PBEsol+DMFT predicts that Ta substituting for W (site 2 of 2) in W2V2S5Se3 in P3m1 (1 in 6) has a largest local d moment surviving at long times in the paramagnet of 0.591 μB and an instantaneous d-shell moment (maximum over sites) of 1.863 μB.
PBEsol+DMFT predicts that an atomically thin sheet of Ta$_2$NiS$_4$ in P$\bar{3}$m1, #164 (1 ML) has a largest local d moment surviving at long times in the paramagnet of 0.451 μB, an instantaneous d-shell moment (maximum over sites) of 1.042 μB and a mass enhancement factor of 1.807.
PBEsol+DMFT predicts that Mg3MnSn2Br18 in P-1 has a largest local d moment surviving at long times in the paramagnet of 3.459 μB and an instantaneous d-shell moment (maximum over sites) of 3.657 μB.
PBEsol+DMFT gives TiTaMo2 in P4mm a largest local d moment surviving at long times in the paramagnet of 0.143 μB and an instantaneous d-shell moment (maximum over sites) of 1.764 μB.